| Compound | Symmetry | Theory | Remark | ΔH_mix relative to ZrNb3O6 (R-3) and ZrTa3O6 (R-3) [meV atom⁻¹] |
|---|---|---|---|---|
| triclinic Zr2Ta3Nb3O12 | P1 | r2SCAN+D3(BJ)-ATM | doubtful: it includes the strain energy of another functional's geometry | -3.668 |
| triclinic Zr2Ta5NbO12 | P1 | HSE06 | doubtful: it includes the strain energy of another functional's geometry | -2.267 |